Simulation summary

1. lone Cu adatom at a square-microfaceted A step on Au(111): r2SCAN+rVV10 (remark: this method missed its lab check on metal adatoms) Ead at the lower side of the step edge (isolated-atom reference, negative = stable) -3.798 eV
2. a single Zn adatom at a close-packed step of Cu(100): r2SCAN+rVV10 (remark: this method missed its lab check on metal adatoms) Ead at the lower side of the step edge (isolated-atom reference, negative = stable) -2.105 eV
3. stepped Al(100) surface with a single Bi adatom at a close-packed step: r2SCAN+rVV10 (remark: this method missed its lab check on metal adatoms) Ead at the lower side of the step edge (isolated-atom reference, negative = stable) -3.245 eV
4. lone Al adatom at a square-microfaceted A step on Pd(111): r2SCAN+rVV10 (remark: this method missed its lab check on metal adatoms; the adatom is metastable, as it's lower once it enters or rearranges the surface; the slab's magnetism may be an artefact) Ead at the lower side of the step edge (isolated-atom reference, negative = stable) -6.017 eV
5. lone Mg adatom at a square-microfaceted A step on Hf(0001): r2SCAN+rVV10 (remark: this method missed its lab check on metal adatoms; the program warned about an electronic state; the slab's magnetism may be an artefact) Ead at the lower side of the step edge (isolated-atom reference, negative = stable) -2.548 eV